Simulation summary

* hexagonal BaAs (space group P-6m2, hexagonal), constrained to the BaSb lattice: r2SCAN meta-GGA (remark: without LO-TO splitting) highest zone-center phonon 173 cm-1
* monoclinic CaAs2 (space group P2_1/m, monoclinic): r2SCAN meta-GGA (remark: doubtful: differences from other cells or methods may come from unequal k-meshes, smearings or other settings; without LO-TO splitting) highest zone-center phonon 256 cm-1
* rhombohedral Na2GeTeO6 (space group R-3, rhombohedral): HSE06 hybrid DFT (remark: without LO-TO splitting) highest zone-center phonon 865 cm-1
* orthorhombic Y2GeO5 (yttrium oxyorthogermanate) (space group Cmc2_1, orthorhombic): DFT (PBEsol) (remark: without LO-TO splitting) highest zone-center phonon 813 cm-1
* rhombohedral Li2NbBiO6 (space group R-3, rhombohedral): r2SCAN meta-GGA (remark: without LO-TO splitting) highest zone-center phonon 773 cm-1
* monoclinic Mg2Zn3O5 (space group Cm, monoclinic): DFT (PBEsol) (remark: without LO-TO splitting) highest zone-center phonon 575 cm-1
* trigonal NaAlS2 (space group P-3m1, trigonal): DFT (PBEsol) (remark: without LO-TO splitting) highest zone-center phonon 448 cm-1
* monoclinic NaYAs2O7 (space group C2, monoclinic), -2% strain applied along the [100] axis: DFT (PBEsol) (remark: without LO-TO splitting) highest zone-center phonon 882 cm-1